| Compound | Symmetry | Theory | ρ$_{calc}$ [g cm⁻³] | Energy of cohesion [eV atom⁻¹] |
|---|---|---|---|---|
| KMgSb | P4/nmm | r2SCAN+rVV10 | 3.27 | 2.59 |